Calculated properties

[rev-vdW-DF2] α-cristobalite SiO2(101) with 4.9 single silanols per nm², band of the Hf-N stretch of N bonded to two C and Hf (mixed with the rock of CH3 bonded to N; the 2nd highest in wavenumber of 3 such; one mode per cell) at the reacting site after the step O-H* + Hf(NEtMe)4 → O-Hf(NEtMe)3* + HNEtMe, 1.6 nm² cell (remark: not checked against measurements; the product may have lower forms): integrated IR absorption intensity per cell, polarised along the surface normal = 1.9 km/mol
[DFT-r2SCAN] lithium metaniobate (space group R3c), structure type LiNbO3, tensile axis ∥ [10-10], other σij = 0: lateral strain in the [-12-10] direction at 1% elongation = -0.3 %, lateral strain in the [-12-10] direction at 2.5% elongation = -0.6 %, lateral strain in the [-12-10] direction at 5% elongation = -1.1 %, lateral strain in the [-12-10] direction at 7.5% elongation = -1.5 %, lateral strain in the [-12-10] direction at 8.8% elongation = -1.6 %, lateral strain in the [-12-10] direction at 10% elongation = -1.5 %
[RPBE on rescaled r2SCAN geometries] titanium diboride (space group P6/mmm), diffusion of interstitial H (remark: not checked against measurements): classical (001) in-plane migration barrier (no ZPE) = 0.50 eV, diffusion barrier in the (001) plane with r2SCAN zero-point correction = 0.48 eV
[RPBE + transition-state theory with r2SCAN vibrations] Cu3Al (space group Pmmn), native Cu interstitial, axes labelled so that a is shorter than b (remark: the same calculation in r2SCAN missed its lab check on diffusion in compounds): log10 of the defect diffusion coefficient along the c axis in cm²/s at 300 °C = -3.0
[optB88-vdW//rev-vdW-DF2] adsorbed CH3N(CH2)CH3 on Al/Sc-terminated Al3Sc(111) (remark: the same calculation in rev-vdW-DF2 missed its lab check): energy of formation from CH4(g), NH3(g) and H2(g) = 1.96 eV
[DFT (LDA)] Mn solutes at the coherent Σ3 (112) twin, tilt axis [1-10], in bcc Mo, sitting substitutionally on Mo positions, solute excess counted as 1.37 solute atoms per nm² (remark: the functionals differ on the solute's moment): μ(Mn solute) = 1.93 μB
[r2SCAN + SOC] dizirconium silicide (space group I4/mcm), structure optimized with r2SCAN: ballistic-limit conductance per cross-sectional area, current crossing the (001) plane = 0.522 ×10¹⁵ S/m², ballistic-limit conductance per cross-sectional area, current crossing the (100) plane = 0.295 ×10¹⁵ S/m², ballistic-limit conductance per cross-sectional area, current crossing the (110) plane = 0.291 ×10¹⁵ S/m², ballistic-limit conductance per cross-sectional area, current crossing the (101) plane = 0.459 ×10¹⁵ S/m², ballistic-limit conductance per cross-sectional area, current crossing the (111) plane = 0.421 ×10¹⁵ S/m²
[r2SCAN with semicore states] non-crystalline InGaZnO4 formed by cooling at 270 kelvin per picosecond, O atom (bonded to 1 In, 1 Ga and 1 Zn at 1.84 to 2.09 Å), quenched sample no. 5, free of defects (remark: such values missed their lab check; a learned potential made the glass): ¹⁷O quadrupole coupling constant (C_Q) = 3.95 MHz
[DD-PBE0 on HSE06 geometries] monoclinic ZrO2 (space group P21/c), C on O's site, charge +1, spin 1/2, on the O site with 3 Zr at a mean 2.09 Å, about C1 symmetry, nucleus: C with 1 O at 1.38 Å and 3 Zr at 2.28 to 2.50 Å, part of the defect and with the most spin (remark: this charge is never the stable one): carbon-13 contact hyperfine coupling = 53.9 MHz, dipolar ¹³C hyperfine coupling constant T (A∥ = a_iso + 2T) = 57.4 MHz, Voronoi spin population of the atom = 0.616 electrons
[HSE06-D3(BJ)//r2SCAN+rVV10] amorphous TiO2 with 4.1 OH per nm², reaction O-H* + Hf(MeCp)2Me2 → O-Hf(MeCp)2Me* + CH4 (Hf(MeCp)2Me2 = dimethylbis(methylcyclopentadienyl)hafnium), 1.46 nm² cell (remark: not checked against measurements; one patch of a glass that a learned potential made): ΔE, separated reactants → adsorbed products = -3.42 eV, reaction energy from the separated reactants to the separated products = -3.09 eV, desorption energy E_des of the gas-phase product = 0.33 eV
[optB88-vdW//rev-vdW-DF2] CH3CC(ads) → CH2CC(ads) + H(ads) on the Ni(111) surface (remark: not checked against measurements): ΔrE for separately adsorbed species = 0.24 eV
[DFT-r2SCAN] alpha-Al2O3 (space group R-3c), interstitial W, charge 0, atom: Al with 6 O at 1.82 to 2.21 Å and 1 W at 2.24 Å, 2.2 Å from the defect: QTAIM atomic charge of Al in the ground state = 2.41 e, change in Al Bader charge relative to the perfect crystal = -0.10 e
[DFT-r2SCAN] amorphous phase of In-Ga-Zn-O with 3:1:1 cation stoichiometry, O atom (bonded to 3 In; 2.97 Å from the defect) at an O vacancy holding two H (charge 0; as two H on metals; the missing O was bonded to 3 In and 1 Ga; nearest metals Ga at 1.8 Å, In at 2.3 Å, In at 2.7 Å, In at 2.7 Å and In at 3.4 Å) (remark: such values missed their lab check; a learned potential made the glass): ¹⁷O quadrupole coupling constant (C_Q) = 4.78 MHz, quadrupolar asymmetry = 0.43
[DFT-HSE06] beta-gallia (space group C2/m), F at the O position adjacent to C at the O position, lowest-energy configuration for each charge state (remark: not checked against measurements): relaxation volume (charge state -1, electron reservoir at the VBM) = 12.4 Å^3, Ω_rel for q = -1 with EF at the conduction-band minimum = 5.0 Å^3, strain derivative of the defect formation energy, dE_f/dε, for biaxial tension in the (001) plane, q = -1, EF at the VBM = -224 meV/%, dE_f/dε (uniaxial stress ∥ [100], tensile ε > 0, q = -1, EF = E_VBM) = -67 meV/%
[DFT-HSE06] free-standing 2H-MoS2 monolayer with an S interstitial inside the layer (remark: the same atoms are lower as another defect; not checked against measurements): neutral formation energy referenced to α-S = 6.61 eV, formation energy in charge state 0 with the chemical potentials at the Mo-rich limit = 8.07 eV, formation energy in charge state 0 with the chemical potentials at the S-rich limit = 6.61 eV
[HSE06 on r2SCAN geometries] amorphous In-Zn oxide (In:Zn = 1:3), O atom (bonded to 1 In and 3 Zn; 3.83 Å from the defect) at interstitial H (charge +1; as a hydroxyl; nearest metals Zn at 2.2 Å, Zn at 2.3 Å, In at 2.7 Å, In at 2.8 Å and Zn at 2.9 Å) (remark: such values missed their lab check; a learned potential made the glass): ¹⁷O quadrupole coupling constant (C_Q) = 2.69 MHz
[r2SCAN+rVV10//rev-vdW-DF2] the reaction SiClF2* → SiF2* + Cl* on Ru/Si-terminated CsCl-type RuSi(110) (remark: the same calculation in rev-vdW-DF2 missed its lab check): activation barrier relative to the adsorbed reactant = 0.83 eV
[r2SCAN+rVV10] capacitor at V = 0 (film: wurtzite Al0.75Sc0.25N (0001), both electrodes: ZrN (111) with Zr termination), idealized single-domain stack with sharp interfaces, film of 8 cation planes with minority cations ordered in zigzag chains, its in-plane lattice imposed on ZrN (NaCl prototype) (remark: not checked against measurements): minimum principal strain of the electrode matched to the film (tensile positive) = -0.9 %, higher principal epitaxial strain of the electrode on the film (tensile positive) = -0.2 %
[rev-vdW-DF2] H2O* dissociation to OH* and H* on the Ru(0001) surface with 1.9 preadsorbed EtCp ligands per nm², slab cell with a surface area of 1.59 nm²: d(O–H) at the transition state for the bond being cleaved = 1.42 angstrom, magnitude of the TS imaginary frequency with the slab atoms held fixed = 1130 cm⁻¹, q_ads(TS), net Bader charge = -0.40 e, ZPE correction to Ea,fwd = -0.19 eV
[ωB97M-V/C-PCM//B3LYP-D4 with no outer waters] aqueous-phase ligand exchange between [BiF3(H2O)2] and F⁻ yielding [BiF4(H2O)]⁻ + H2O (remark: the same calculation in ωB97M-V/SMD missed its lab check): log10 of the stability constant at 25 °C = 14.2
[r2SCAN on HSE06 geometries] zirconium(IV) silicate (space group I4_1/amd), Zr-site vacancy, charge +1, spin 1/2, about C1 symmetry, nucleus: Zr with 8 O at 2.00 to 2.38 Å, 2.38 Å from the atom with the most spin (remark: the state is in doubt): Voronoi spin population of the atom = -0.010 electrons
[r2SCAN on r2SCAN+rVV10 geometries] adsorbate-free Ir(111), Co atom (in C5H5Co; bonded to 5 C, and to 3 Ir of the surface) of reacted CoCp(CO)2 (split into C5H5Co (on Ir) and 2 × CO (on Ir)), coverage 0.98 × 10¹⁴ cm⁻² (remark: other products may be lower): atoms-in-molecules (AIM) charge on Co in the ground state = 0.51 e, net Bader charge of the core-ionized cobalt atom, core-hole charge included = 0.35 e, extra electrons in the adsorbate's Bader volumes with the core hole relative to the ground state (overestimate of charge transfer) = 1.10
[ωB97M-V/SMD//B3LYP-D4 with no outer waters] the aqueous conversion of [RuF(OH)3(H2O)2] (octahedral, triplet) to [RuF(OH)3(H2O)2] (octahedral, singlet) (remark: not checked against measurements): standard Gibbs energy change at 25 °C = 30.3 kJ mol⁻¹
[scalar-relativistic MP2] isolated neutral Cl–Lu atom pair, lowest-lying state found, measured from the free-atom dissociation limit (remark: not checked against measurements; less sure, as one determinant describes the pair poorly): potential energy of interaction with the atoms 1 Å apart = 125.2 eV, potential energy of interaction with the atoms 1.1 Å apart = 80.71 eV
[scalar-relativistic LDA] isolated neutral Ne–Pt atom pair, lowest-lying state found, measured from the free-atom dissociation limit (remark: not checked against measurements; lacks spin-orbit coupling, which matters here): potential energy of interaction with the atoms 2.6 Å apart = -0.041 eV, potential energy of interaction with the atoms 2.8 Å apart = -0.050 eV
[ωB97M-V/C-PCM//B3LYP-D4] cleavage of the Si–Si bond in the Si cluster model Si(SiH3)2(OH)-SiH3 by HF in water, 1 further explicit water, etchant at 1 mol/L, associative path (remark: this method missed its lab check; no saddle was found, so a constrained structure stands in for it): TS2 free energy referenced to the infinitely separated reactants (Si–Si bond rupture and H transfer, 25 °C) = 153.5 kJ mol⁻¹
[r2SCAN ΔSCF] sinoite (disilicon dinitride oxide), O-site vacancy adjacent to B at the Si position, charge -1, atom: N with 1 B at 1.50 Å and 2 Si at 1.73 Å, 1.5 Å from the defect (remark: such values missed their lab check): N 1s XPS chemical shift relative to the defect-free host = -0.60 eV, initial-state component of the nitrogen 1s XPS chemical shift, referenced to the defect-free host = -0.50 eV, final-state relaxation contribution to the N 1s BE shift from the perfect-lattice value = -0.10 eV
[ωB97X-D3(BJ)] gaseous Ga(OMe)2, name: dimethoxogallium: centre-to-ligand Ga–O distance = 1.795 angstrom, angle subtended at Ga by two O atoms = 112 degrees
[r2SCAN+rVV10 + harmonic transition-state theory on rescaled rev-vdW-DF2 geometries and vibrations] diffusion of subsurface O toward the Rh(111) surface, absorbed O (up to 2.15 Å deep) to adsorbed, each in its lowest-energy site, 1.8 atoms/nm² (remark: the slab may have a lower magnetic state): log₁₀ rate constant (s⁻¹) at 200 °C = 7.5, log₁₀ rate constant (s⁻¹) at 300 °C = 8.5, log₁₀ rate constant (s⁻¹) at 400 °C = 9.2
[DFT (LDA)] wurtzite Al0.67Sc0.33N with 4.17% Hf on the cation sublattice and 4.17% C on the anion sublattice, σ = 0, monodomain, single SQS configuration, Al30Sc16Hf2C2N46 (remark: the same calculation in r2SCAN+rVV10 missed its lab check): d33 piezoelectric coefficient = 43.4 pm/V, d31 piezoelectric coefficient = -14.8 pm/V, d15 piezoelectric coefficient = -1.9 pm/V, effective thin-film piezoelectric constant d33,f, clamped in plane, along c = 19.11 pm/V
[r2SCAN+rVV10] MeOH adsorbed on hydroxylated bixbyite In2O3(111), with 3.4 bridging OH per nm², non-dissociative adsorption, θ = 0.56 nm⁻²: surface preparation energy (distortion to the adsorption geometry) = 0.21 eV, deformation energy of the adsorbate = 0.09 eV, adsorbate-surface interaction energy relative to the deformed fragments = -1.51 eV, non-local dispersion part of the adsorption energy = -0.20 eV, adsorption-induced change in zero-point energy = 0.06 eV, highest normal-mode wavenumber of the adsorbate in the harmonic approximation = 3118 cm⁻¹
[detailed balance with unit sticking on optB88-vdW//rev-vdW-DF2] HCl adsorbed on Si-terminated NbSi2(10-12) (remark: the same calculation in rev-vdW-DF2 missed its lab check on binding energies): log10(kd/s⁻¹) for desorption at 200 °C = 11.4, log10(kd/s⁻¹) for desorption at 300 °C = 11.8, log10(kd/s⁻¹) for desorption at 400 °C = 12.0